Ge3≡Ge• center with its central Ge replaced by N near the interface between GeO2 and Ge(001), located in Ge, interface 2 at a distance of 1.5 Å by HISS (remark: one site in one model; not checked against measurements) -> passivation reaction energy (negative if exothermic) exchanging atoms with N2 molecules and Ge (Fermi level at mid-gap of Ge) -0.01 eV
Ge dangling bond (backed by two Ge and one Si) with N in place of the Ge near the interface of SiO2 on relaxed Si0.25Ge0.75(001), z = 0.5 Å into Si0.25Ge0.75, with z = 0 at interface 2 by DFT-HSE06 (remark: one site in one model; not checked against measurements) -> passivation reaction energy (negative if exothermic) exchanging atoms with N2 molecules and Ge (Fermi level at mid-gap of Si0.25Ge0.75) -0.02 eV